[r²SCAN+D4] ThTeI2 [#12]: ΔE for I(s) release = 1.24 eV atom⁻¹